{"compound": "bare GaAs(110)", "system": "surface Ga atom (bonded to 3 As, and to O of the adsorbate; 0.5 Å below the adsorbate-free surface's top heavy atom) beside intact adsorbed H2O2, coverage 0.74 per nm²", "method": "HSE06 ΔSCF on r²SCAN+rVV10 geometries", "remark": "its lab check passed, but had no case like this; its calibration, in a metal, may not carry over; at best metastable, as a reacted form is lower", "core-level Ga 2p3/2 binding energy (from the vacuum level of the adsorbate-free surface, calibrated to one measured line) [eV]": 1122.06}
{"compound": "bare, unpassivated (10-10) GaN", "system": "surface Ga atom (bonded to 3 N, and to Co of the adsorbate; 0.1 Å above the adsorbate-free surface's top heavy atom) beside intact adsorbed CoCp(CO)2, coverage = 1.01/nm2", "method": "r²SCAN ΔSCF on r²SCAN+rVV10 geometries", "remark": "its lab check passed, but had no case like this; its calibration, in a metal, may not carry over", "core-level Ga 2p3/2 binding energy (from the vacuum level of the adsorbate-free surface, calibrated to one measured line) [eV]": 1122.02}